DFT results

Compound, Symmetry, Case, Method, Result
I1 Nd1 O1, P4/nmm, at 4 GPa, MACE-MPA-0+D3(BJ) (machine-learned potential), volume 21.7 A^3/atom
Cr2 Li1 O4 Sc1, Pmmm, -, DFT (PBE), density 4.294 g/cm^3; average distance from each atom to its closest neighbor 2.021 Å; a 3.793 Å; unit-cell parameter b 5.904 Å; cell length c 7.594 Å; mean distance d_avg of the 4 nearest atoms from the Cr site 1.900 Å
ZrHfO4, P4/mmm, -, HSE06 hybrid DFT, theoretical band gap 4.98 eV
FeAu4, R-3m, -, MACE-MPA-0 (machine-learned potential), volume 17.1 A^3/atom
PtCu3, Pm-3m, -, DFT (PBEsol), density of electronic states g(E) within roughly 0.2 eV on either side of the Fermi level 0.436 states/eV per atom; mean magnitude of the group velocity on the Fermi surface 5.996 10⁵ m/s; G_VRH 64.70 GPa; VRH-averaged elastic modulus E 175.1 GPa; elastic constant C11 245.2 GPa; elastic constant C12 175.2 GPa
Hf1 O8 Ti3, Pmmm, -, GFN1-xTB (tight binding), m_h* (harmonic average over directions) 0.808 m_0
LiMnVO5, Pmn21, -, PBE+U, formation energy -2.04 eV per atom
L10 CoNi, -, at 15 GPa, DFT (PBEsol), volume 9.8 A^3/atom
Co1 Hf1 P1 Zr1, P21/m, -, MACE-MPA-0 (machine-learned potential), bulk modulus B 141 GPa
Al1 Ga1 O3, Cm, -1% uniaxial strain along [001], DFT (PBEsol), a 12.13 Å; unit-cell parameter b 2.982 Å; cell length c 5.665 Å; density 4.823 g/cm^3; average distance from each atom to its closest neighbor 1.824 Å; shortest center-to-vertex distance in the Ga coordination polyhedron 1.821 Å
Co3 Fe3 Pt2, Pmmm, +1.5% uniaxial strain along [100], MACE-MPA-0 (machine-learned potential), energy relative to the unstrained structure 1.007 meV/atom; stress along the uniaxial loading direction (positive for tension) 1.728 GPa
Ag1 Al1 S1 Se1, Cc, -, PBEsol0, theoretical band gap 3.23 eV